DFT results

Calculations on the initial uptake of tetrakis(dimethylamido)hafnium after the inhibitor (dimethylamino)trimethylsilane (100 Pa; a layer with a one-molecule gap in each cell wherever it stays) on clean W(110) vs. a-Si$_3$N$_4$ bearing 4.3 NH$_2$/nm² and 4.3 NH/nm² (precursor supplied at 10 Pa) with transition-state theory on optB88-vdW//r2SCAN+rVV10 (no better than guessing on published processes) (remark: r2SCAN+rVV10 missed its lab check on sticking probabilities; first steps on ideal surfaces, not a film's selectivity; one patch of a glass that a learned potential made; the slab has a lower form; this approach missed its lab check on selectivity; uptake on W(110) may be too high) yield a log10 uptake rate on W(110) minus log10 uptake rate on Si$_3$N$_4$ at 150 °C of 0.3, a log10 uptake rate on W(110) minus log10 uptake rate on Si$_3$N$_4$ at 250 °C of 1.9 and a log10 uptake rate on W(110) minus log10 uptake rate on Si$_3$N$_4$ at 350 °C of 3.3.